Simulation summary

Compound; Symmetry; Theory; Remark; net spin moment [Bohr magnetons per atom]
MgCo₃Zn₂; C2/m; r²SCAN; the magnetic order is undecided; 0.82
BaCuO₂; I4₁/amd; r²SCAN+U; -; 0.00
Ga₂HfO₅; C2/c; r²SCAN; -; 0.00
ScIn₃S₆; I4₁/amd; r²SCAN+rVV10; -; 0.00
La₄CuP₄O; R-3m; r²SCAN+rVV10; -; 0.00
Ba2NiIrO6; Fm-3m; r²SCAN+U; -; 0.00
FeMoO₄; P2₁2₁2; r²SCAN+U; -; 0.00
Hg₂S₂O₇; C2; r²SCAN; -; 0.00
Er₂Re₄Mn₃B₆; R-3m; r²SCAN; 4f moments left out; 0.00
YAu₄P₂F; C2/m; r²SCAN+rVV10; -; 0.00
LaHfNbO₅; Pbca; r²SCAN; -; 0.00
InWN₃; I2₁2₁2₁; r²SCAN; -; 0.00